Calculated properties

PBEsol on rescaled r2SCAN geometries predicts that a freestanding (100) thin film (t = 1.21 nm) of tetragonal NbAs (I41md) (at 300 K, for charge transport in the [010] direction in a slab of 7 atomic planes) (remark: not checked against measurements; functionals differ widely on its moments) has a ballistic conductance per width of 4.32 G₀/nm, a ballistic conductance per cross-sectional area of 0.278 ×10¹⁵ S/m², a ratio to the bulk's ballistic conductance per area of 5.12 and a ratio to the bulk's conductivity (at the same constant relaxation time) of 2.00. r2SCAN ΔSCF predicts that a Ga atom (neighbours O at 1.87, 1.88, 1.93, 1.98 and 2.02 Å; nearest metal Ga at 2.82 Å; 2.64 Å from the defect) at interstitial H (charge +1; as a hydroxyl; nearest metals Ga at 2.5 Å, Ga at 2.6 Å, Ga at 2.9 Å, Ga at 3.0 Å and Ga at 3.3 Å) in amorphous-phase Ga2O3 (remark: not checked against measurements; a learned potential made the glass; without the cell's charged background, about 0.2 eV higher per unit of positive charge) has a core-level Ga 2p binding-energy shift (relative to its element's mean in the defect-free film) of 0.37 eV. DFT-r2SCAN predicts that a Ta atom occupying a B lattice site in monoclinic Al7BN8 (Cm) (ordered alloy) (remark: the spin is unsure) has a local moment on the Ta atom (charge -1, in its PAW sphere) of 1.49 μB. HSE06-D3(BJ)//r2SCAN+rVV10 with a ωB97M-V cluster correction predicts that the etch step (*N)3Si(NH2) + HF(g) + HF(g) → (*N)2SiF(NH2) + *NH + HF(g) (HF breaking the Si-N back bond, with a second HF as the proton's relay) on (10-10) surface of β-Si3N4 terminated by NH2 (4.5 nm⁻²) and NH (4.5 nm⁻²) (cell area 1.32 nm²) (remark: r2SCAN+rVV10 missed its lab check on barriers; a higher saddle may lie on the way; a lower adsorbed state, with the proton already passed, may exist; a lower path may exist; a proton is already shared or passed in the adsorbed state; the saddle covers only a later part of the step) has an activation barrier (from the adsorbed state) of 2.01 eV. rev-vdW-DF2 gives an ordered monolayer of the phosphonic acid C11H25O4P (R-PO(OH)2 → RPO3H* + H*, R = 11-hydroxyundecyl, H* on a surface anion) on anatase-type TiO2 with a clean exposed (101) plane (packing density 5.17 molecules/nm², 2 per supercell) (remark: not checked against measurements; protons moved, so the layer isn't quite the equation's product) a reaction energy per molecule (from the uncoated surface and the gas, negative if favourable) of -2.86 eV and a reaction energy per area (from the uncoated surface and the gas, negative if favourable) of -14.8 eV/nm². harmonic transition-state theory on r2SCAN+rVV10//rev-vdW-DF2 gives the reaction CH4* → CH3* + H* on Hf/N-terminated HfN(100) (remark: the same calculation in rev-vdW-DF2 missed its lab check on barriers) a log10 of the reaction probability per collision from the gas (300 °C) of -9.6. LAK + Landauer transport gives the Σ51 (117)[1-10] symmetric tilt grain boundary in rock-salt TiC (remark: the same calculation in r2SCAN missed its lab check on pure metals' clean boundaries) a specific resistance of 11.0 fΩ m², a mean electron reflection probability of 77.5 % and a Landauer conductance per area of 0.07061 ×10¹⁵ S/m². r2SCAN+rVV10 predicts that the reaction SiMe3(NMe2) → SiMe3* + NMe2* (dissociative adsorption) on bare Ru(0001) (1.01 nm² cell) (remark: not checked against measurements) has an adsorption energy before reaction (negative if bound) of -1.45 eV and a reaction energy (from the separated reactants to the product) of -2.01 eV.